elementary step CH$_2$C(CH)CH$_2$O* + O* → CH$_2$C(C)CH$_2$O* + OH* on Ru(10$\bar{1}$5) by harmonic transition-state theory on r2SCAN+rVV10//rev-vdW-DF2 (remark: the same calculation in rev-vdW-DF2 missed its lab check on barriers) → log10 of the forward rate constant in s⁻¹ (200 °C, per site at unit coverages) 0.7, log10 of the forward rate constant in s⁻¹ (300 °C, per site at unit coverages) 2.8, log10 of the forward rate constant in s⁻¹ (400 °C, per site at unit coverages) 4.4, log10 of the backward rate constant in s⁻¹ (300 °C, per site at unit coverages) -0.3
palladium silicide (P$\bar{6}$2m), fluorine diffusing interstitially, direction of minimum diffusivity, lying in the (001) plane by RPBE + harmonic transition-state theory on rescaled r2SCAN geometries and vibrations (remark: not checked against measurements) → log10 of the diffusivity in m²/s (100 °C) -32.7, log10 of the diffusivity in m²/s (400 °C) -21.2, log10 of the diffusivity in m²/s (800 °C) -15.8, activation energy of diffusion (Arrhenius slope at 400 °C) 1.92 eV, log10 of the diffusion prefactor D0 in m²/s (400 °C) -6.8
amorphous SiO$_2$ surface bearing 4.1 OH groups per nm², tricarbonyl(trimethylenemethane)ruthenium adsorbed on a full inhibitor layer of HCOOH (bound by HCOOH + OH* → CHO2* + H2O; 4.1 per nm²), in-plane cell area 1.45 nm² by optB88-vdW//r2SCAN+rVV10 (remark: not checked against measurements; one patch of a glass that a learned potential made; the slab has a lower form) → molecular adsorption energy (negative if bound) -0.69 eV
gas-phase electron-impact dissociative ionization GeH$_2$(C$_2$H$_4$) + e⁻ → H⁺ + GeH(C$_2$H$_4$) + 2e⁻ by CCSD(T)//ωB97X-D3(BJ) (remark: not checked against measurements) → thermochemical threshold energy at 0 K 16.53 eV
one Mo-for-Si substitution 0.5 Å deep in tetragonal WSi$_2$(112) with Si termination by BEEF-vdW on rescaled rev-vdW-DF2 geometries (remark: the same calculation in rev-vdW-DF2 missed its lab check on pure metals) → substitution energy (Mo taken from solid Mo, Si returned to solid Si) 1.34 eV, segregation energy (from the like site 4.4 Å deep, negative if this site is favored) -0.73 eV
gaseous iPrNH2, name: isopropylamine by ωB97M-V//ωB97X-D3(BJ) → N 2p share of the orbital emptied by vertical ionization 72 %, H 1s share of the orbital emptied by vertical ionization 13 %, C 2p share of the orbital emptied by vertical ionization 7 %, N 2s share of the orbital emptied by vertical ionization 5 %, root-mean-square radius of the orbital emptied by vertical ionization 1.4 Å
4H-SiC (P63mc), S on Si's site, 4H polytype, charge 0, on the Si site with 4 C at 1.88 to 1.89 Å by r2SCAN → Bader charge of C (one atom 5.0 Å from the defect's centre) -2.74 e
amorphous multicomponent oxide with In, Ga and Zn cations in a mole ratio of 2:2:1, In atom (bonded to 6 O at 2.05 to 2.55 Å), quenched structure 3, no defects by HSE06 on r2SCAN geometries (remark: such values missed their lab check, which had only other elements; a learned potential made the glass) → quadrupole coupling C_Q of ¹¹⁵In -265 MHz
4-layer stack of MoSi2N4 in AbBcBbA BcCaCcB CaAbAaC AbBcBbA stacking, stacking notation starts at the bottom, capitals mark anions by r2SCAN+rVV10 (remark: not checked against measurements) → theoretical band gap 1.50 eV
an O vacancy in amorphous InGaZnO4 (cooled at 270 K/ps), 168-atom sample no. 5 by HSE06 (relaxed in HSE06) (remark: a learned potential made the glass; not checked against measurements; corrected for the glass's own relaxation; a lower path may be missing) → long-range migration barrier from the deepest site (charge +2) 0.97 eV
clean Si(100)-p(2×2) with buckled dimers, O atom (bonded to C, and to Si of the surface) of intact adsorbed CF3COOH, adsorbed at a surface density of 0.85 × 10¹⁴ per cm² by PBEsol ΔSCF on r2SCAN+rVV10 geometries (remark: not checked against measurements; at best metastable, as a reacted form is lower) → core-level O 1s binding-energy shift (relative to O bonded to C in gaseous CF3COOH) -2.86 eV
Mo((CH3)3CN)(N(CH3)2) adsorbed on Mo(321) by RPBE//rev-vdW-DF2 (remark: the same calculation in rev-vdW-DF2 missed its lab check; a ligand is bound by another atom than usual) → formation energy (against Mo(s), CH4(g), NH3(g) and H2(g)) 4.71 eV